Computed values

## amorphous HfO2 with 6.7 OH per nm², reaction Ru(acac)3 → Ru(acac)2* + acac* (Ru(acac)3 = tris(acetylacetonato)ruthenium), 2.39 nm² cell
rev-vdW-DF2//r2SCAN+rVV10 results
remark: not checked against measurements; one patch of a glass that a learned potential made
reaction energy to the adsorbed products, relative to the separated reactants: -0.42 eV